First-principles data

At the a collision-limit estimate on PBE0-D3(BJ) level, the gas-phase reaction Mo(cod)(CO)4 → Mo(CO)4 + cod (cod: 1,5-cyclooctadiene) (remark: not checked against measurements) shows a log10 of an upper bound on the high-pressure rate constant in s⁻¹ (200 °C) of -4.1, a log10 of an upper bound on the high-pressure rate constant in s⁻¹ (300 °C) of 0.2 and a log10 of an upper bound on the high-pressure rate constant in s⁻¹ (400 °C) of 3.2.
According to a collision-limit estimate on ωB97M-V//PBE0-D3(BJ), the gas-phase reaction IrCl(cod) → Ir(cod) + Cl (cod: 1,5-cyclooctadiene) (remark: not checked against measurements) has a log10 of an upper bound on the high-pressure rate constant in s⁻¹ (200 °C) of -32.9, a log10 of an upper bound on the high-pressure rate constant in s⁻¹ (300 °C) of -24.1 and a log10 of an upper bound on the high-pressure rate constant in s⁻¹ (400 °C) of -18.0.
According to a collision-limit estimate on CCSD(T)//PBE0-D3(BJ), the gas-phase reaction BMe2(NMe2) → BMe2 + NMe2 (remark: not checked against measurements) has a log10 of an upper bound on the high-pressure rate constant in s⁻¹ (200 °C) of -37.1, a log10 of an upper bound on the high-pressure rate constant in s⁻¹ (300 °C) of -27.1 and a log10 of an upper bound on the high-pressure rate constant in s⁻¹ (400 °C) of -20.1.
At the a collision-limit estimate on ωB97M(2)//PBE0-D3(BJ) level, the gas-phase reaction SnCl3Br → SnCl2Br + Cl (remark: not checked against measurements) shows a log10 of an upper bound on the high-pressure rate constant in s⁻¹ (200 °C) of -21.0, a log10 of an upper bound on the high-pressure rate constant in s⁻¹ (300 °C) of -14.3 and a log10 of an upper bound on the high-pressure rate constant in s⁻¹ (400 °C) of -9.6.
At the a collision-limit estimate on PBE0-D3(BJ) level, the gas-phase reaction ReCp(CO)2(N2) → ReCp(CO)(N2) + CO (remark: not checked against measurements; a ground state's spin is unsure) shows a log10 of an upper bound on the high-pressure rate constant in s⁻¹ (200 °C) of -14.3, a log10 of an upper bound on the high-pressure rate constant in s⁻¹ (300 °C) of -8.6 and a log10 of an upper bound on the high-pressure rate constant in s⁻¹ (400 °C) of -4.6.
At the a collision-limit estimate on PBE0-D3(BJ) level, the gas-phase reaction Te(SiH3)2 → Te(SiH3) + SiH3 (remark: not checked against measurements; spin-orbit coupling is treated only roughly) shows a log10 of an upper bound on the high-pressure rate constant in s⁻¹ (200 °C) of -11.0, a log10 of an upper bound on the high-pressure rate constant in s⁻¹ (300 °C) of -6.0 and a log10 of an upper bound on the high-pressure rate constant in s⁻¹ (400 °C) of -2.4.
At the a collision-limit estimate on r²SCAN-D4//PBE0-D3(BJ) level, the gas-phase reaction TaF3Cl2 → TaF3Cl + Cl (remark: not checked against measurements) shows a log10 of an upper bound on the high-pressure rate constant in s⁻¹ (200 °C) of -28.1, a log10 of an upper bound on the high-pressure rate constant in s⁻¹ (300 °C) of -20.2 and a log10 of an upper bound on the high-pressure rate constant in s⁻¹ (400 °C) of -14.5.
According to a collision-limit estimate on ωB97M(2)//PBE0-D3(BJ), the gas-phase reaction GaH2(SMe) → GaH2 + SMe (remark: not checked against measurements) has a log10 of an upper bound on the high-pressure rate constant in s⁻¹ (200 °C) of -20.8, a log10 of an upper bound on the high-pressure rate constant in s⁻¹ (300 °C) of -14.1 and a log10 of an upper bound on the high-pressure rate constant in s⁻¹ (400 °C) of -9.4.